Calculations on Al(CH3)3 on mono-H-terminated Ge(100)-2×1 (one H per dimer atom) (undissociated, 0.78 molecules/nm²) with HSE06-D3//r2SCAN+rVV10 (remark: not checked against measurements; counts from the monomer, though the vapour can be largely dimers) yield an electronic adsorption energy ΔE<sub>ads</sub>, exothermic negative of -0.71 eV.

Calculations on HCOOH on α-cristobalite SiO<sub>2</sub>(101) with 4.9 single silanols per nm² (undissociated, 0.61 molecules/nm²) with ωB97M-V//r2SCAN+rVV10 (remark: the same calculation in r2SCAN+rVV10 missed its lab check) yield an electronic adsorption energy ΔE<sub>ads</sub>, exothermic negative of -0.79 eV.